First-principles data

Si, pair made of a gold substitutional and a lithium interstitial defect, lowest-energy configuration for each charge state by DD-r2SCAN (remark: the spin is unsure) → lowest eigenvalue of the elastic dipole tensor in charge state +1, with the Fermi level at the VBM (positive for lattice expansion) 5.7 eV, middle eigenvalue of the elastic dipole tensor, charge state +1, EF at the valence band maximum (positive for lattice expansion) 5.7 eV, maximum principal elastic dipole, charge +1, EF − E_VBM = 0 (positive for expansion) 6.3 eV
As1 Ga1, pair made of copper replacing gallium and nitrogen replacing arsenic, lowest-energy configuration for each charge state by DD-r2SCAN → lowest eigenvalue of the elastic dipole tensor in charge state -2, with the Fermi level at the VBM (positive for lattice expansion) -16.0 eV, middle eigenvalue of the elastic dipole tensor, charge state -2, EF at the valence band maximum (positive for lattice expansion) -16.0 eV, maximum principal elastic dipole, charge -2, EF − E_VBM = 0 (positive for expansion) -13.9 eV
Al1 N1, pair made of beryllium replacing aluminum and a hydrogen interstitial defect, lowest-energy configuration for each charge state by r2SCAN meta-GGA (remark: not checked against measurements) → algebraically smallest eigenvalue of Pij, the elastic dipole tensor, in the 0 charge state (positive if the crystal expands) -3.4 eV, median of the three elastic dipole tensor eigenvalues for the defect with charge 0 (positive when the crystal tends to expand) -3.4 eV, maximum eigenvalue of the elastic dipole tensor Pij for q = 0 (positive = expansive) 5.8 eV
Al1 As1, pair made of silicon replacing aluminum and tellurium replacing arsenic, lowest-energy configuration for each charge state by HSE06 hybrid DFT (remark: the pair may not be bound; not checked against measurements) → lowest eigenvalue of the elastic dipole tensor in charge state +2, with the Fermi level at the VBM (positive for lattice expansion) 3.7 eV, middle eigenvalue of the elastic dipole tensor, charge state +2, EF at the valence band maximum (positive for lattice expansion) 3.7 eV, maximum principal elastic dipole, charge +2, EF − E_VBM = 0 (positive for expansion) 4.6 eV
O1 Zn1, pair made of gallium replacing zinc and a vacant zinc site, lowest-energy configuration for each charge state by HSEsol (remark: not checked against measurements) → algebraically smallest eigenvalue of Pij, the elastic dipole tensor, in the 0 charge state (positive if the crystal expands) 0.3 eV, median of the three elastic dipole tensor eigenvalues for the defect with charge 0 (positive when the crystal tends to expand) 0.8 eV, maximum eigenvalue of the elastic dipole tensor Pij for q = 0 (positive = expansive) 1.5 eV
N2 O1 Si2 (space group No. 36), copper interstitial defect, lowest-energy structure on the migration pathway by HSE06 hybrid DFT (remark: the supercell may bias an open shell's anisotropy; not checked against measurements) → algebraically smallest eigenvalue of Pij, the elastic dipole tensor, in the 0 charge state (positive if the crystal expands) 4.8 eV, median of the three elastic dipole tensor eigenvalues for the defect with charge 0 (positive when the crystal tends to expand) 4.9 eV, maximum eigenvalue of the elastic dipole tensor Pij for q = 0 (positive = expansive) 5.8 eV
ordered Hf0.5Zr0.5O2 (space group No. 7), pair made of yttrium replacing zirconium and yttrium replacing zirconium, ordered alloy, lowest-energy configuration for each charge state by DD-r2SCAN (remark: not checked against measurements) → algebraically smallest eigenvalue of Pij, the elastic dipole tensor, in the 0 charge state (positive if the crystal expands) 11.6 eV, median of the three elastic dipole tensor eigenvalues for the defect with charge 0 (positive when the crystal tends to expand) 27.9 eV, maximum eigenvalue of the elastic dipole tensor Pij for q = 0 (positive = expansive) 32.6 eV
CuAu-I ordered In0.5Ga0.5As (space group No. 115), sulfur replacing arsenic, ordered alloy, lowest-energy configuration for each charge state by HSE06 hybrid DFT (remark: not checked against measurements) → lowest eigenvalue of the elastic dipole tensor in charge state +1, with the Fermi level at the VBM (positive for lattice expansion) -2.5 eV, middle eigenvalue of the elastic dipole tensor, charge state +1, EF at the valence band maximum (positive for lattice expansion) -0.3 eV, maximum principal elastic dipole, charge +1, EF − E_VBM = 0 (positive for expansion) 0.7 eV
rhombohedral perovskite LaAlO3, pair made of calcium replacing lanthanum and nitrogen replacing oxygen, lowest-energy configuration for each charge state by HSE06 hybrid DFT (remark: rough, as the host's stress is far from linear; not checked against measurements) → lowest eigenvalue of the elastic dipole tensor in charge state +2, with the Fermi level at the VBM (positive for lattice expansion) -0.6 eV, middle eigenvalue of the elastic dipole tensor, charge state +2, EF at the valence band maximum (positive for lattice expansion) 5.9 eV, maximum principal elastic dipole, charge +2, EF − E_VBM = 0 (positive for expansion) 20.9 eV
low quartz (SiO2), pair made of carbon replacing silicon and hafnium replacing silicon, lowest-energy configuration for each charge state by HSE06 hybrid DFT (remark: the supercell may bias an open shell's anisotropy; not checked against measurements) → lowest eigenvalue of the elastic dipole tensor in charge state +1, with the Fermi level at the VBM (positive for lattice expansion) 0.0 eV, middle eigenvalue of the elastic dipole tensor, charge state +1, EF at the valence band maximum (positive for lattice expansion) 3.4 eV, maximum principal elastic dipole, charge +1, EF − E_VBM = 0 (positive for expansion) 5.5 eV
monoclinic HfO2, pair made of lanthanum replacing hafnium and a copper interstitial defect, lowest-energy configuration for each charge state by DD-r2SCAN (remark: not checked against measurements) → lowest eigenvalue of the elastic dipole tensor in charge state +2, with the Fermi level at the VBM (positive for lattice expansion) 24.7 eV, middle eigenvalue of the elastic dipole tensor, charge state +2, EF at the valence band maximum (positive for lattice expansion) 29.9 eV, maximum principal elastic dipole, charge +2, EF − E_VBM = 0 (positive for expansion) 33.7 eV
quartz-type GeO2, copper interstitial defect, lowest-energy structure on the migration pathway by DFT (PBEsol) (remark: a rival form or path lies close; the supercell may bias an open shell's anisotropy; not checked against measurements) → lowest eigenvalue of the elastic dipole tensor in charge state +2, with the Fermi level at the VBM (positive for lattice expansion) -1.1 eV, middle eigenvalue of the elastic dipole tensor, charge state +2, EF at the valence band maximum (positive for lattice expansion) 0.4 eV, maximum principal elastic dipole, charge +2, EF − E_VBM = 0 (positive for expansion) 4.1 eV
zincblende Si0.5Ge0.5, nickel replacing silicon, ordered alloy, lowest-energy configuration for each charge state by HSE06 hybrid DFT (remark: the same atoms are lower as another defect; the spin is unsure; not checked against measurements) → algebraically smallest eigenvalue of Pij, the elastic dipole tensor, in the 0 charge state (positive if the crystal expands) -6.3 eV, median of the three elastic dipole tensor eigenvalues for the defect with charge 0 (positive when the crystal tends to expand) 0.1 eV, maximum eigenvalue of the elastic dipole tensor Pij for q = 0 (positive = expansive) 0.1 eV
monoclinic ZrO2 (space group No. 14), pair made of yttrium replacing zirconium and a vacant oxygen site, lowest-energy configuration for each charge state by HSE06 hybrid DFT (remark: not checked against measurements) → lowest eigenvalue of the elastic dipole tensor in charge state +1, with the Fermi level at the VBM (positive for lattice expansion) 4.0 eV, middle eigenvalue of the elastic dipole tensor, charge state +1, EF at the valence band maximum (positive for lattice expansion) 6.6 eV, maximum principal elastic dipole, charge +1, EF − E_VBM = 0 (positive for expansion) 8.1 eV
MgO (space group Fm-3m), interstitial Sb, in the lowest form on its migration path by r2SCAN meta-GGA (remark: not checked against measurements) → lowest eigenvalue of the elastic dipole tensor in charge state -1, with the Fermi level at the VBM (positive for lattice expansion) 48.1 eV, middle eigenvalue of the elastic dipole tensor, charge state -1, EF at the valence band maximum (positive for lattice expansion) 58.9 eV, maximum principal elastic dipole, charge -1, EF − E_VBM = 0 (positive for expansion) 58.9 eV
Se1 Zn1, selenium interstitial, lowest-energy configuration for each charge state by HSE06 hybrid DFT (remark: not checked against measurements) → algebraically smallest eigenvalue of Pij, the elastic dipole tensor, in the 0 charge state (positive if the crystal expands) 8.5 eV, median of the three elastic dipole tensor eigenvalues for the defect with charge 0 (positive when the crystal tends to expand) 11.6 eV, maximum eigenvalue of the elastic dipole tensor Pij for q = 0 (positive = expansive) 13.9 eV